Calculated properties

According to PBEsol, a (010)-oriented surface of AsNb2P [Imm2] (5.2 Å film) has a density of states within about 0.2 eV of the Fermi energy of 0.910 states/eV per atom.
According to PBE+SOC, a (11-20)-oriented surface of Li2Pt [P6/mmm] (12.5 Å film) has a density of states within about 0.2 eV of the Fermi energy of 0.303 states/eV per atom.
According to LDA, a (100)-oriented surface of CoHfNiSi2 [I-4m2] (7.5 Å film) has a density of states within about 0.2 eV of the Fermi energy of 0.783 states/eV per atom.
At the RPBE level, a (100)-oriented surface of Mo2Ta [Fmmm] (7.9 Å film) shows a density of states within about 0.2 eV of the Fermi energy of 1.095 states/eV per atom.
According to WC, a (111)-oriented surface of Au3Cd [Pm-3m] (7.3 Å film) (remark: doubtful) has a density of states within about 0.2 eV of the Fermi energy of 0.240 states/eV per atom.
According to r2SCAN, a 2D sheet of NbSSe [Pm] (2 layers) has a density of states within about 0.2 eV of the Fermi energy of 0.705 states/eV per atom.
At the PBEsol level, a (11-20)-oriented surface of HfN2V [P-6m2] (8.9 Å film) shows a density of states within about 0.2 eV of the Fermi energy of 0.616 states/eV per atom and a spin polarization ratio near the Fermi energy of 25.14 %.
At the LDA level, BrNiS [Pmmn] shows a density of states within about 0.2 eV of the Fermi energy of 0.572 states/eV per atom.
At the PBEsol level, a (11-20)-oriented surface of CHf2NZr [R3m] (4.9 Å film) shows a density of states within about 0.2 eV of the Fermi energy of 0.911 states/eV per atom.
According to RPBE, TiNiSi2 [Pmmn] has a density of states within about 0.2 eV of the Fermi energy of 0.373 states/eV per atom.
According to r2SCAN, NbRu2Ta [P4/mmm] has a density of states within about 0.2 eV of the Fermi energy of 0.795 states/eV per atom and an avg. Fermi velocity vF of 4.242 10⁵ m/s.
According to r2SCAN, a (0001)-oriented surface of hcp indium (7.9 Å film) has a density of states within about 0.2 eV of the Fermi energy of 0.498 states/eV per atom.
According to r2SCAN, a (101) film of Ta2Si (about 10 Å thick, with Pb for the outermost Si) has a density of states within about 0.2 eV of the Fermi energy of 0.639 states/eV per atom.
According to PBE+D3(BJ), ZrSeTe [P3m1] has a density of states within about 0.2 eV of the Fermi energy of 0.258 states/eV per atom and an avg. Fermi velocity vF of 4.199 10⁵ m/s.
At the PBEsol level, a (11-20)-oriented surface of TiP-type AsHf (3.8 Å film) shows a density of states within about 0.2 eV of the Fermi energy of 0.526 states/eV per atom.
At the rev-vdW-DF2 level, Ge3Si2Sn [P3m1] shows a density of states within about 0.2 eV of the Fermi energy of 0.054 states/eV per atom.